{"formula": "RuAl", "sg": "Pm-3m", "case": "Ar trapped at a vacancy of Ru, Ar next to 8 Al and 6 Ru", "xc": "r²SCAN", "Ar vibrational energy ħω (lowest of three modes, frozen host lattice) [meV]": 20, "second-lowest of the three local vibrational mode energies of Ar (host atoms fixed) [meV]": 20, "energy of the highest of the three local vibrational modes of Ar in a frozen host lattice [meV]": 20}